First-principles data

Task: estimate the r2SCAN+D4 result for trigonal SbS (P-3m1).
Answer: degree of elongation of the equilibrium particle shape 1 and degree of flatness of the equilibrium particle shape 2.6

Q: What does r2SCAN+rVV10 give for monoclinic LiCa3Sn3 intermetallic (C2/m)?
A: The degree of elongation of the equilibrium particle shape is 1.06, the degree of flatness of the equilibrium particle shape is 1.102, the Wulff area ratio A_{hkl}/A_total for the dominant form is 16 %, the mean surface energy of the equilibrium morphology is 0.80 J/m2, the nanoparticle formation energy (size 5 nm) is -0.544 eV atom⁻¹ and the degree of sphericity of the equilibrium crystal habit is 0.94.

Q: What does DFT-r2SCAN give for Bi2In3O8 (C2/m)?
A: The degree of elongation of the equilibrium particle shape is 1.04, the degree of flatness of the equilibrium particle shape is 2.84, the Wulff area ratio A_{hkl}/A_total for the dominant form is 58 %, the mean surface energy of the equilibrium morphology is 0.47 J/m2 and the nanoparticle formation energy (size 5 nm) is -1.404 eV atom⁻¹.

Q: What does r2SCAN+rVV10 give for Sc2OsZn (P4/mmm)?
A: The degree of elongation of the equilibrium particle shape is 1, the degree of flatness of the equilibrium particle shape is 1.307, the Wulff area ratio A_{hkl}/A_total for the dominant form is 21 %, the mean surface energy of the equilibrium morphology is 1.95 J/m2, the nanoparticle formation energy (size 5 nm) is -0.221 eV atom⁻¹ and the degree of sphericity of the equilibrium crystal habit is 0.96.

Q: What does DFT-r2SCAN give for orthorhombic HfTaMn intermetallic (Imma)?
A: The degree of elongation of the equilibrium particle shape is 1.01, the degree of flatness of the equilibrium particle shape is 1.02, the mean surface energy of the equilibrium morphology is 2.324 J/m2, the nanoparticle formation energy (size 5 nm) is 0.249 eV atom⁻¹ and the degree of sphericity of the equilibrium crystal habit is 0.97.

Q: What does r2SCAN+rVV10 give for NiTh4S3 (I4/mmm)?
A: The degree of elongation of the equilibrium particle shape is 1, the degree of flatness of the equilibrium particle shape is 1.02, the mean surface energy of the equilibrium morphology is 1.24 J/m2, the nanoparticle formation energy (size 5 nm) is -1.423 eV atom⁻¹, the degree of sphericity of the equilibrium crystal habit is 0.87 and the contribution of {001} to the surface area of the equilibrium crystal shape (ECS) is 24 %.

Q: What does DFT-r2SCAN give for Zr6Ni2N (C2/m)?
A: The degree of elongation of the equilibrium particle shape is 1.01, the degree of flatness of the equilibrium particle shape is 1.02, the Wulff area ratio A_{hkl}/A_total for the dominant form is 26.9 %, the mean surface energy of the equilibrium morphology is 1.89 J/m2, the nanoparticle formation energy (size 5 nm) is -0.405 eV atom⁻¹ and the degree of sphericity of the equilibrium crystal habit is 0.95.

Task: estimate the r2SCAN+rVV10 result for tetragonal TaSe4 (tantalum selenide) (P4/mcc).
Answer: degree of elongation of the equilibrium particle shape 2.11, degree of flatness of the equilibrium particle shape 1, Wulff area ratio A_{hkl}/A_total for the dominant form 41 %, mean surface energy of the equilibrium morphology 0.27 J/m2, nanoparticle formation energy (size 5 nm) -0.516 eV atom⁻¹ and degree of sphericity of the equilibrium crystal habit 0.87